Relaxed structures from a DFT study of an N dangling bond (backed by three Ga) near the interface of SiO2 on the polar faces of GaN

They can include metastable forms and reference structures, such as a clean host or a free molecule. Learned potentials proposed many of the starting structures, and made any amorphous part.

A reaction's end (Ga79H8N75O73Si33), relaxed in r2SCAN:
268
Lattice="11.4786 0 0 -0.4415 11.4701 0 0.483 -0.349 25.1699" pbc="T T T"
N 2.294 8.856 0.438
N 8.45 7.208 0.512
N 4.585 11.12 0.606
N 9.373 4.189 0.705
N 6.239 4.887 0.75
N 3.216 5.739 0.714
N 0.11 6.486 0.716
N 5.402 8.018 0.689
N 1.875 0.464 0.85
N 10.699 9.568 0.828
N 7.711 10.361 0.844
N 10.303 1.194 0.909
N 7.188 1.932 0.904
N 1 3.474 0.85
N 4.098 2.727 0.97
Ga 4.064 9.354 1.221
Ga 8.005 5.439 1.27
Ga 1.873 7.068 1.265
Ga 10.244 7.739 1.256
Ga 7.19 8.555 1.327
Ga 1.018 10.093 1.322
Ga 6.748 0.119 1.391
Ga 3.706 0.888 1.351
Ga 8.967 2.438 1.442
Ga 2.753 4.002 1.437
Ga 11.114 4.745 1.365
Ga 4.989 6.21 1.375
Ga 0.554 1.709 1.504
Ga 5.868 3.191 1.529
Ga 9.444 10.894 1.497
N 1.889 7.05 3.249
N 10.242 7.778 3.246
N 4.082 9.321 3.221
N 6.743 0.124 3.349
N 3.668 0.893 3.333
N 11.138 4.727 3.322
N 8.05 5.499 3.259
N 4.977 6.26 3.315
N 7.181 8.54 3.28
N 1.012 10.073 3.284
N 0.574 1.681 3.423
N 8.943 2.441 3.393
N 5.859 3.194 3.443
N 2.757 3.982 3.37
N 9.408 10.849 3.42
Ga 3.207 5.774 3.95
Ga 0.111 6.526 3.906
Ga 8.497 7.264 3.939
Ga 5.404 8.053 3.925
Ga 2.34 8.819 3.932
Ga 10.733 9.543 3.949
Ga 1.903 0.379 3.968
Ga 10.279 1.173 4.029
Ga 7.181 1.903 4.014
Ga 4.073 2.682 4.004
Ga 0.991 3.478 4
Ga 9.366 4.244 3.967
Ga 6.306 5.001 3.984
Ga 7.626 10.318 3.975
Ga 4.534 11.083 3.963
N 1.888 0.379 5.923
N 0.99 3.461 5.931
N 9.364 4.244 5.918
N 6.297 5.002 5.931
N 3.222 5.762 5.896
N 0.12 6.521 5.879
N 8.498 7.276 5.903
N 5.418 8.049 5.898
N 2.344 8.827 5.894
N 10.741 9.556 5.903
N 7.628 10.322 5.93
N 4.538 11.089 5.927
N 10.279 1.162 5.975
N 7.167 1.914 5.95
N 4.069 2.692 5.955
Ga 8.932 2.451 6.542
Ga 11.141 4.73 6.534
Ga 1.9 7.037 6.506
Ga 10.264 7.789 6.539
Ga 9.408 10.817 6.55
Ga 6.748 0.127 6.573
Ga 3.645 0.891 6.56
Ga 0.588 1.671 6.57
Ga 5.851 3.215 6.559
Ga 2.744 3.993 6.559
Ga 8.047 5.508 6.595
Ga 4.977 6.271 6.575
Ga 7.181 8.545 6.573
Ga 4.106 9.309 6.575
Ga 1.009 10.079 6.578
N 1.926 7.041 8.434
N 6.76 0.132 8.531
N 3.639 0.896 8.512
N 0.603 1.663 8.527
N 8.916 2.448 8.47
N 5.84 3.222 8.507
N 2.714 4.005 8.501
N 11.137 4.71 8.478
N 4.984 6.268 8.539
N 10.258 7.793 8.493
N 7.193 8.551 8.539
N 9.43 10.805 8.5
N 8.028 5.503 8.559
N 4.123 9.31 8.551
N 1.012 10.086 8.556
Ga 10.264 1.168 9.021
Ga 0.156 6.516 9.001
Ga 7.16 1.942 9.137
Ga 4.045 2.723 9.069
Ga 9.368 4.215 9.133
Ga 2.331 8.789 9.147
Ga 4.541 11.125 9.132
Ga 1.903 0.391 9.232
Ga 0.973 3.454 9.189
Ga 6.26 4.978 9.242
Ga 3.21 5.767 9.182
Ga 8.507 7.278 9.202
Ga 5.456 8.022 9.211
Ga 10.743 9.537 9.211
Ga 7.67 10.335 9.173
N 10.23 1.179 10.898
N 0.225 6.517 10.865
N 3.984 2.754 10.953
N 7.123 1.95 11.086
N 9.354 4.2 11.073
N 3.224 5.761 11.106
N 2.37 8.794 11.096
N 7.737 10.361 11.122
N 4.532 11.145 11.117
N 0.899 3.425 11.214
N 8.507 7.265 11.18
N 5.483 8.046 11.233
N 1.926 0.402 11.29
N 6.214 4.95 11.255
N 10.789 9.481 11.253
Ga 4.125 9.335 11.49
Ga 11.104 4.839 11.603
Ga 6.798 0.154 11.708
Ga 3.745 1.042 11.746
Ga 0.431 1.568 11.71
Ga 8.919 2.41 11.672
Ga 5.717 3.114 11.73
Ga 10.348 7.59 11.672
Ga 9.536 10.902 11.684
Ga 2.716 3.995 11.799
Ga 8.014 5.444 11.771
Ga 1.891 6.994 11.79
Ga 7.269 8.612 11.894
Ga 1.094 10.03 11.923
Ga 4.913 6.261 11.96
O 10.631 6.044 13.051
O 10.963 0.322 13.189
O 4.882 2.037 13.211
H 2.731 3.934 13.324
H 1.676 6.931 13.299
O 8.937 1.984 13.436
O 6.651 -0.164 13.451
O 8.182 5.306 13.562
O 7.407 8.933 13.689
O 1.477 9.776 13.67
O 4.813 6.364 13.787
Si 9.608 5.577 14.238
Si 9.827 0.924 14.257
Si 7.078 10.354 14.41
Si 4.968 2.424 14.813
O 8.506 11.115 14.754
O 6.068 3.638 14.86
O 10.149 4.241 14.942
O 3.188 8.085 14.892
Si 2.4 9.498 14.946
O 3.554 10.653 14.967
Si 3.947 6.674 15.116
O 3.523 2.917 15.342
O 2.828 5.493 15.325
O 9.639 6.822 15.274
O 10.591 1.677 15.468
O 5.447 1.204 15.748
O 0.993 3.504 15.664
O 6.108 10.238 15.719
Si 10.906 3.206 15.921
Si 2.501 4.027 15.93
O 7.379 5.847 16.026
Si 4.747 11.084 15.985
Si 6.787 4.318 16.149
O 1.554 9.552 16.31
Si 8.532 6.945 16.433
O 4.801 6.792 16.53
O 8.202 8.522 16.648
O 7.918 3.301 16.683
O 10.517 9.871 16.855
O 5.632 4.443 17.287
O 10.367 3.368 17.458
O 2.615 4.114 17.517
Si 0.509 9.588 17.514
Si 9.036 9.648 17.483
O 4.239 10.809 17.495
O 8.119 10.967 17.67
Si 5.282 5.935 17.845
O 9.13 6.471 17.861
Si 8.836 3.207 18.025
O 0.532 8.165 18.31
O 0.929 10.792 18.534
O 6.613 6.428 18.679
O 8.6 1.815 18.788
Si 2.756 4.868 18.921
O 4.072 5.822 18.905
Si 4.892 -0.177 19.027
Si 8.026 0.319 18.978
O 9.384 9.192 19.007
O 6.436 0.279 19.137
O 8.365 4.359 19.076
Si 8.147 5.97 19.053
O 1.471 5.804 19.219
O 4.005 1.158 19.295
Si 1 7.303 19.605
O 2.927 3.661 19.961
O 4.048 10.046 20.011
Si 1.209 -0.134 20.061
O 1.648 1.411 20.274
Si 3.133 2.101 20.294
O 2.274 8.057 20.252
O 8.166 11.088 20.327
Si 9.442 10.102 20.356
O 8.61 6.616 20.451
O 10.712 11.091 20.485
O 11.239 7.139 20.658
Si 2.886 9.386 20.948
H 7.57 2.795 21.052
O 1.707 10.487 21.061
Si 9.773 7.364 21.299
O 9.476 8.949 21.475
H 7.604 2.282 21.589
O 3.949 2.192 21.685
O 5.362 0.046 22.331
O 3.253 8.945 22.477
Si 4.822 1.471 22.818
O 9.66 6.751 22.821
O 5.734 8.96 23.408
O 4.926 4.483 23.489
O 11.059 4.585 23.541
O 1.131 7.636 23.499
O 6.016 2.231 23.623
O 9.767 2.227 23.62
O 8.36 4.419 23.643
O 2.327 5.033 23.558
O 1.112 1.186 23.729
O 6.97 6.563 23.654
O 7.787 -0.246 23.8
O 4.269 6.914 23.801
O 8.322 8.634 23.831
Si 2.288 8.698 23.779
Ga 5.598 10.7 23.782
O 9.909 10.651 23.824
Ga 0.762 5.891 23.925
Si 8.526 7.047 23.94
O 1.619 10.189 23.876
O 3.69 1.008 23.952
Ga 6.599 4.003 23.971
Ga 10.847 0.893 24.105
Si 9.787 3.767 24.05
Si 3.776 5.382 24.085
Si 5.731 7.559 24.087
Si 8.442 10.168 24.243
Si 2.296 0.267 24.259
H 7.64 1.551 25.048
H 1.493 3.07 24.996
H 11.128 9.341 24.981
H 4.676 2.401 25.126

A reaction's end (Ga79H8N75O73Si33), relaxed in HSE06:
268
Lattice="11.4786 0 0 -0.4415 11.4701 0 0.483 -0.349 25.1699" pbc="T T T"
N 8.455 7.215 0.516
N 2.301 8.86 0.45
N 4.589 11.126 0.62
N 9.379 4.195 0.715
N 3.222 5.742 0.722
N 0.117 6.49 0.728
N 5.407 8.022 0.701
N 6.241 4.89 0.758
N 10.704 9.573 0.836
N 1.882 0.467 0.86
N 10.306 1.2 0.919
N 7.192 1.936 0.915
N 1.005 3.477 0.86
N 7.714 10.363 0.858
N 4.104 2.729 0.978
Ga 4.069 9.359 1.23
Ga 8.008 5.444 1.271
Ga 1.879 7.072 1.272
Ga 10.25 7.745 1.262
Ga 7.195 8.556 1.333
Ga 1.023 10.096 1.327
Ga 6.753 0.124 1.399
Ga 3.711 0.892 1.363
Ga 8.971 2.444 1.449
Ga 2.759 4.004 1.442
Ga 11.12 4.75 1.373
Ga 4.993 6.213 1.38
Ga 0.557 1.712 1.508
Ga 5.872 3.195 1.536
Ga 9.449 10.899 1.501
N 10.245 7.782 3.249
N 4.086 9.325 3.228
N 3.672 0.897 3.341
N 11.141 4.731 3.328
N 8.053 5.504 3.261
N 4.98 6.264 3.319
N 1.894 7.054 3.254
N 7.184 8.543 3.285
N 1.016 10.076 3.287
N 6.746 0.128 3.356
N 0.577 1.685 3.426
N 8.946 2.446 3.398
N 5.862 3.199 3.448
N 2.76 3.986 3.374
N 9.412 10.852 3.423
Ga 0.115 6.53 3.907
Ga 8.501 7.268 3.94
Ga 5.408 8.057 3.927
Ga 2.343 8.822 3.935
Ga 1.905 0.383 3.97
Ga 10.282 1.177 4.029
Ga 7.185 1.908 4.016
Ga 4.077 2.687 4.006
Ga 0.994 3.481 4.001
Ga 9.369 4.249 3.967
Ga 6.31 5.005 3.984
Ga 3.21 5.778 3.952
Ga 10.736 9.547 3.95
Ga 7.63 10.321 3.975
Ga 4.537 11.086 3.966
N 1.89 0.383 5.922
N 7.169 1.918 5.95
N 0.992 3.465 5.931
N 9.366 4.248 5.917
N 6.3 5.006 5.93
N 3.224 5.766 5.897
N 0.122 6.525 5.879
N 8.5 7.279 5.902
N 5.42 8.053 5.898
N 2.346 8.83 5.896
N 10.742 9.559 5.902
N 7.63 10.325 5.929
N 4.54 11.092 5.928
N 10.281 1.165 5.974
N 4.072 2.696 5.955
Ga 8.934 2.455 6.537
Ga 11.143 4.734 6.53
Ga 1.901 7.04 6.504
Ga 10.265 7.793 6.537
Ga 9.41 10.82 6.545
Ga 6.751 0.13 6.568
Ga 3.646 0.895 6.556
Ga 0.59 1.674 6.566
Ga 5.853 3.22 6.555
Ga 2.745 3.997 6.556
Ga 8.048 5.512 6.592
Ga 4.979 6.274 6.572
Ga 7.183 8.549 6.57
Ga 4.107 9.312 6.574
Ga 1.01 10.082 6.574
N 1.925 7.043 8.431
N 6.761 0.136 8.523
N 3.639 0.899 8.506
N 0.604 1.666 8.521
N 8.918 2.452 8.464
N 5.841 3.227 8.502
N 2.714 4.009 8.496
N 11.137 4.713 8.473
N 4.985 6.27 8.534
N 10.258 7.796 8.49
N 7.194 8.554 8.534
N 4.123 9.312 8.549
N 1.012 10.089 8.549
N 9.431 10.807 8.494
N 8.028 5.508 8.555
Ga 10.265 1.171 9.009
Ga 0.155 6.518 8.995
Ga 7.16 1.946 9.126
Ga 4.046 2.726 9.058
Ga 9.368 4.219 9.124
Ga 2.329 8.793 9.138
Ga 4.543 11.13 9.121
Ga 1.904 0.393 9.224
Ga 0.972 3.458 9.181
Ga 6.26 4.983 9.237
Ga 3.211 5.771 9.174
Ga 8.507 7.282 9.195
Ga 5.458 8.023 9.202
Ga 10.745 9.541 9.204
Ga 7.67 10.338 9.163
N 10.23 1.182 10.885
N 3.984 2.757 10.942
N 0.219 6.519 10.86
N 7.121 1.955 11.073
N 9.352 4.205 11.062
N 3.223 5.764 11.097
N 2.37 8.799 11.086
N 7.738 10.367 11.11
N 4.531 11.149 11.103
N 0.893 3.428 11.202
N 6.213 4.954 11.249
N 8.505 7.27 11.172
N 5.481 8.05 11.221
N 10.789 9.484 11.243
N 1.927 0.404 11.279
Ga 4.125 9.338 11.462
Ga 11.1 4.842 11.594
Ga 6.796 0.159 11.691
Ga 3.744 1.046 11.727
Ga 0.432 1.572 11.69
Ga 8.919 2.413 11.653
Ga 5.715 3.117 11.716
Ga 10.345 7.594 11.659
Ga 9.536 10.906 11.667
Ga 2.712 3.997 11.781
Ga 8.016 5.448 11.764
Ga 1.89 6.998 11.775
Ga 7.267 8.62 11.879
Ga 1.093 10.032 11.917
Ga 4.91 6.266 11.953
O 10.624 6.045 13.044
O 10.959 0.329 13.169
O 4.872 2.053 13.2
H 2.721 3.928 13.311
H 1.668 6.937 13.288
O 6.646 -0.151 13.433
O 8.948 1.993 13.415
O 8.187 5.303 13.553
O 7.395 8.953 13.67
O 1.484 9.77 13.662
O 4.79 6.378 13.778
Si 9.828 0.93 14.236
Si 9.607 5.575 14.233
Si 7.072 10.37 14.39
O 8.5 11.126 14.728
Si 4.953 2.422 14.804
O 6.054 3.63 14.872
O 10.152 4.247 14.944
O 3.159 8.069 14.914
Si 2.386 9.486 14.949
O 3.548 10.628 14.977
Si 3.93 6.664 15.114
O 3.508 2.913 15.332
O 2.817 5.479 15.311
O 9.623 6.815 15.273
O 10.589 1.679 15.447
O 5.418 1.196 15.733
O 0.984 3.496 15.671
O 6.109 10.252 15.702
Si 10.898 3.201 15.917
Si 2.49 4.021 15.924
O 7.368 5.832 16.026
Si 4.741 11.078 15.98
Si 6.777 4.306 16.157
O 1.529 9.551 16.303
Si 8.52 6.928 16.434
O 4.787 6.766 16.528
O 7.909 3.293 16.687
O 8.192 8.503 16.661
O 10.502 9.847 16.857
O 5.629 4.43 17.297
O 10.355 3.347 17.452
O 2.611 4.119 17.509
Si 0.494 9.574 17.511
Si 9.025 9.63 17.49
O 4.252 10.804 17.495
O 8.113 10.949 17.677
Si 5.274 5.921 17.846
O 9.117 6.449 17.858
Si 8.827 3.193 18.024
O 0.534 8.154 18.309
O 0.906 10.781 18.528
O 6.606 6.411 18.68
O 8.585 1.801 18.784
Si 2.751 4.856 18.918
O 4.068 5.807 18.908
Si 4.894 -0.193 19.029
Si 8.022 0.304 18.98
O 9.382 9.186 19.011
O 8.362 4.344 19.077
Si 8.139 5.952 19.052
O 6.436 0.256 19.152
O 1.467 5.791 19.223
O 4.011 1.141 19.298
Si 0.996 7.29 19.604
O 2.92 3.64 19.945
O 4.041 10.031 20.009
Si 1.204 -0.15 20.055
O 1.654 1.389 20.271
Si 3.134 2.085 20.289
O 2.271 8.037 20.25
O 8.171 11.084 20.328
O 8.607 6.603 20.444
Si 9.44 10.095 20.356
O 10.71 11.08 20.489
O 11.231 7.131 20.653
Si 2.88 9.366 20.942
O 1.698 10.461 21.045
H 7.615 2.852 21.064
Si 9.765 7.355 21.292
O 9.469 8.94 21.469
H 7.653 2.334 21.597
O 3.948 2.187 21.679
O 5.359 0.056 22.356
O 3.246 8.931 22.47
Si 4.817 1.483 22.824
O 9.643 6.755 22.816
O 5.728 8.968 23.43
O 4.939 4.516 23.491
O 1.14 7.642 23.523
O 9.783 2.243 23.631
O 6.004 2.254 23.622
O 11.058 4.605 23.557
O 2.338 5.041 23.571
O 8.364 4.428 23.665
O 6.969 6.574 23.666
O 7.787 -0.242 23.827
O 1.113 1.178 23.751
O 4.266 6.931 23.824
O 8.319 8.64 23.842
Si 2.302 8.697 23.788
Ga 5.601 10.708 23.798
O 9.904 10.657 23.847
Ga 0.775 5.896 23.939
Si 8.524 7.054 23.945
O 1.652 10.194 23.884
O 3.687 1.029 23.96
Ga 6.601 4.015 23.977
Ga 10.847 0.898 24.115
Si 9.793 3.78 24.063
Si 3.784 5.395 24.096
Si 5.733 7.567 24.103
Si 2.306 0.272 24.272
Si 8.441 10.171 24.262
H 1.497 3.072 25.009
H 11.133 9.347 24.991
H 7.644 1.552 25.061
H 4.682 2.395 25.135

A reaction's end (Ga79H8N75O73Si33), relaxed in HSE06:
268
Lattice="11.4786 0 0 -0.4415 11.4701 0 0.483 -0.349 25.1699" pbc="T T T"
N 8.455 7.215 0.516
N 2.301 8.86 0.45
N 4.59 11.125 0.62
N 9.379 4.194 0.716
N 3.222 5.741 0.723
N 0.117 6.49 0.729
N 5.407 8.022 0.701
N 6.242 4.889 0.759
N 10.705 9.573 0.836
N 1.883 0.467 0.86
N 10.306 1.199 0.919
N 7.192 1.935 0.915
N 1.005 3.477 0.861
N 7.714 10.362 0.859
N 4.104 2.728 0.979
Ga 4.07 9.358 1.23
Ga 8.008 5.443 1.272
Ga 1.879 7.072 1.273
Ga 10.251 7.744 1.262
Ga 7.195 8.556 1.333
Ga 1.024 10.096 1.327
Ga 6.753 0.123 1.4
Ga 3.712 0.891 1.363
Ga 8.972 2.443 1.449
Ga 2.76 4.004 1.442
Ga 11.121 4.749 1.374
Ga 4.993 6.212 1.381
Ga 0.558 1.712 1.508
Ga 5.872 3.194 1.536
Ga 9.45 10.898 1.502
N 10.246 7.782 3.25
N 4.086 9.324 3.228
N 3.672 0.896 3.341
N 11.142 4.731 3.329
N 8.053 5.503 3.261
N 4.981 6.263 3.32
N 1.894 7.053 3.255
N 7.185 8.542 3.285
N 1.016 10.075 3.288
N 6.746 0.127 3.356
N 0.577 1.684 3.427
N 8.946 2.445 3.399
N 5.862 3.198 3.448
N 2.761 3.985 3.375
N 9.412 10.852 3.424
Ga 0.115 6.53 3.908
Ga 8.502 7.267 3.941
Ga 5.409 8.056 3.927
Ga 2.343 8.822 3.935
Ga 1.905 0.382 3.97
Ga 10.283 1.176 4.029
Ga 7.185 1.907 4.016
Ga 4.077 2.686 4.007
Ga 0.995 3.48 4.001
Ga 9.369 4.248 3.968
Ga 6.31 5.004 3.984
Ga 3.211 5.777 3.952
Ga 10.737 9.546 3.951
Ga 7.631 10.32 3.976
Ga 4.538 11.085 3.966
N 1.89 0.382 5.922
N 0.993 3.464 5.931
N 9.366 4.248 5.917
N 6.3 5.005 5.93
N 3.224 5.765 5.897
N 0.122 6.525 5.88
N 8.501 7.279 5.902
N 5.421 8.052 5.899
N 2.346 8.83 5.896
N 10.743 9.558 5.902
N 7.631 10.324 5.929
N 4.541 11.091 5.929
N 10.282 1.165 5.974
N 7.169 1.917 5.95
N 4.072 2.695 5.956
Ga 8.935 2.454 6.538
Ga 11.143 4.734 6.53
Ga 1.902 7.039 6.505
Ga 10.266 7.792 6.537
Ga 9.411 10.82 6.546
Ga 6.751 0.13 6.568
Ga 3.646 0.894 6.556
Ga 0.591 1.674 6.566
Ga 5.853 3.219 6.556
Ga 2.746 3.996 6.556
Ga 8.049 5.511 6.592
Ga 4.979 6.273 6.572
Ga 7.184 8.548 6.57
Ga 4.108 9.312 6.574
Ga 1.011 10.082 6.574
N 1.925 7.043 8.431
N 6.761 0.135 8.524
N 3.64 0.898 8.507
N 0.604 1.665 8.522
N 8.918 2.451 8.464
N 5.841 3.226 8.502
N 2.715 4.008 8.496
N 11.137 4.712 8.473
N 4.985 6.269 8.534
N 10.259 7.795 8.49
N 7.194 8.553 8.534
N 4.124 9.312 8.549
N 1.012 10.089 8.549
N 9.431 10.807 8.495
N 8.028 5.507 8.555
Ga 10.265 1.17 9.009
Ga 0.155 6.517 8.996
Ga 7.161 1.945 9.127
Ga 4.046 2.726 9.059
Ga 9.369 4.218 9.125
Ga 2.329 8.792 9.139
Ga 4.543 11.13 9.121
Ga 1.904 0.392 9.224
Ga 0.973 3.457 9.182
Ga 6.261 4.982 9.238
Ga 3.211 5.77 9.174
Ga 8.508 7.281 9.195
Ga 5.458 8.022 9.203
Ga 10.745 9.54 9.204
Ga 7.671 10.338 9.163
N 10.231 1.181 10.885
N 3.984 2.756 10.942
N 0.219 6.519 10.86
N 7.122 1.954 11.074
N 9.353 4.204 11.062
N 3.224 5.763 11.097
N 2.37 8.799 11.086
N 7.739 10.366 11.11
N 4.531 11.148 11.103
N 0.894 3.427 11.203
N 6.213 4.953 11.25
N 8.505 7.268 11.172
N 5.481 8.049 11.221
N 10.789 9.483 11.244
N 1.927 0.403 11.28
Ga 4.125 9.338 11.462
Ga 11.1 4.841 11.595
Ga 6.797 0.158 11.692
Ga 3.744 1.045 11.727
Ga 0.432 1.571 11.69
Ga 8.919 2.412 11.654
Ga 5.716 3.116 11.716
Ga 10.345 7.593 11.66
Ga 9.537 10.905 11.668
Ga 2.712 3.996 11.782
Ga 8.016 5.447 11.764
Ga 1.89 6.998 11.775
Ga 7.267 8.619 11.879
Ga 1.093 10.031 11.918
Ga 4.91 6.265 11.954
O 10.624 6.044 13.045
O 10.958 0.328 13.169
O 4.873 2.05 13.2
H 2.721 3.927 13.311
H 1.669 6.936 13.289
O 6.646 -0.154 13.433
O 8.948 1.991 13.416
O 8.187 5.302 13.553
O 7.396 8.951 13.67
O 1.484 9.768 13.662
O 4.788 6.379 13.779
Si 9.827 0.928 14.237
Si 9.606 5.574 14.234
Si 7.072 10.368 14.391
O 8.5 11.125 14.729
Si 4.952 2.42 14.804
O 6.054 3.628 14.873
O 10.152 4.245 14.945
O 3.155 8.066 14.919
Si 2.385 9.485 14.95
O 3.548 10.625 14.978
Si 3.928 6.663 15.115
O 3.507 2.909 15.331
O 2.817 5.476 15.311
O 9.622 6.813 15.274
O 10.588 1.677 15.448
O 5.418 1.193 15.733
O 0.984 3.494 15.673
O 6.109 10.249 15.702
Si 10.897 3.2 15.918
Si 2.49 4.018 15.925
O 7.368 5.829 16.027
Si 4.741 11.076 15.98
Si 6.776 4.304 16.158
O 1.526 9.554 16.303
Si 8.519 6.926 16.435
O 4.786 6.763 16.53
O 7.908 3.29 16.688
O 8.19 8.5 16.662
O 10.499 9.847 16.858
O 5.629 4.427 17.299
O 10.354 3.345 17.453
O 2.614 4.115 17.509
Si 0.491 9.575 17.512
Si 9.022 9.627 17.491
O 4.253 10.802 17.496
O 8.108 10.946 17.678
Si 5.273 5.918 17.847
O 9.116 6.445 17.858
Si 8.827 3.19 18.026
O 0.533 8.154 18.31
O 0.902 10.782 18.529
O 6.605 6.409 18.681
O 8.586 1.798 18.784
Si 2.75 4.854 18.918
O 4.067 5.804 18.91
Si 4.892 -0.193 19.03
Si 8.02 0.303 18.982
O 9.38 9.184 19.012
O 8.361 4.341 19.079
Si 8.138 5.949 19.053
O 6.433 0.258 19.154
O 1.466 5.79 19.219
O 4.007 1.14 19.296
Si 0.995 7.288 19.602
O 2.915 3.638 19.947
O 4.038 10.031 20.009
Si 1.201 -0.152 20.057
O 2.271 8.034 20.25
O 1.653 1.387 20.276
Si 3.133 2.084 20.29
O 8.168 11.081 20.329
O 8.607 6.6 20.445
Si 9.438 10.093 20.357
O 10.707 11.08 20.49
O 11.231 7.13 20.652
Si 2.878 9.364 20.942
O 1.693 10.456 21.044
H 7.649 2.844 21.077
Si 9.765 7.353 21.292
O 9.469 8.937 21.47
H 7.688 2.326 21.61
O 3.95 2.186 21.678
O 5.361 0.056 22.356
O 3.246 8.93 22.47
Si 4.819 1.482 22.823
O 9.643 6.754 22.817
O 5.728 8.968 23.43
O 4.939 4.514 23.493
O 1.139 7.642 23.524
O 9.783 2.242 23.633
O 6.006 2.253 23.621
O 11.058 4.604 23.558
O 2.338 5.041 23.571
O 8.365 4.429 23.666
O 6.969 6.574 23.666
O 7.788 -0.243 23.827
O 1.114 1.178 23.751
O 4.267 6.93 23.823
O 8.319 8.64 23.842
Si 2.302 8.697 23.789
Ga 5.601 10.708 23.798
O 9.905 10.656 23.847
Ga 0.776 5.895 23.939
Si 8.524 7.053 23.945
O 1.653 10.194 23.884
O 3.688 1.029 23.959
Ga 6.602 4.014 23.977
Ga 10.848 0.897 24.115
Si 9.793 3.779 24.064
Si 3.784 5.394 24.096
Si 5.734 7.567 24.103
Si 2.307 0.272 24.272
Si 8.442 10.17 24.262
H 1.498 3.072 25.01
H 11.133 9.346 24.992
H 7.646 1.551 25.061
H 4.68 2.395 25.135
